DFT results

Task: estimate the WC result for monoclinic KClF2 (C2/m).
Answer: theoretical band gap 3.36 eV

Task: estimate the optB88-vdW result for MoRu7 (Fmm2).
Answer: theoretical band gap 0.00 eV

Task: estimate the HISS result for orthorhombic SrYZn4 intermetallic (Immm).
Answer: theoretical band gap 0.00 eV

Q: What does LDA give for rhombohedral vanadium sulfide (V2S3) (R-3c)?
A: The theoretical band gap is 0.00 eV.

Task: estimate the HSE06 result for rhombohedral In2CdSiO6 (R3) (biaxially strained by +2.25% in the (0001) plane).
Answer: theoretical band gap 2.76 eV

Task: estimate the MS1 result for trigonal Ca2GeS3 (P-3m1).
Answer: theoretical band gap 2.18 eV

Task: estimate the HSE06 result for hexagonal BaRu intermetallic (P63/mmc).
Answer: theoretical band gap 0.00 eV

Task: estimate the OFR2 result for tetragonal NbZr2Zn3 intermetallic (P4/mmm).
Answer: theoretical band gap 0.00 eV

Q: What does LAK give for rhombohedral nickel platinum chloride (NiPtCl6) (R-3)?
A: The theoretical band gap is 1.27 eV.

Task: estimate the HSE12 result for Rb2Ag2ThO4 (C2/m).
Answer: theoretical band gap 3.82 eV

Q: What does HSE06 give for zinc-blende SnC?
A: The theoretical band gap is 1.56 eV.

Task: estimate the r2SCAN+rVV10 result for trigonal CoBaAsO6 (P312).
Answer: theoretical band gap 0.33 eV